* Pd5Pb3 in C2/c, (30-1) surface: DFT (r2SCAN) work function Φ 4.40 eV
* ThSi in Cmcm, #63, (041)-oriented surface: r2SCAN+rVV10 work function Φ 3.70 eV
* FeBiO4 in I4_1md, #109, (100)-oriented surface: r2SCAN+U+rVV10 work function Φ 7.21 eV
* GaCoSc2 in Fm-3m, #225, (111)-oriented surface: DFT (r2SCAN) work function Φ 3.05 eV
* PdNiTe in P4/nmm, #129, (201)-oriented surface, spin-restricted: r2SCAN+rVV10 work function Φ 4.72 eV
* RuZrB in Pmma, #51, (211)-oriented surface: DFT (r2SCAN) work function Φ 4.03 eV
* Ni2AlSi in P4/mmm, (110) surface, no spin: DFT (r2SCAN) work function Φ 4.79 eV
* Mn2ThB2C in I4/mmm, #139, (112)-oriented surface: DFT (r2SCAN) work function Φ 3.67 eV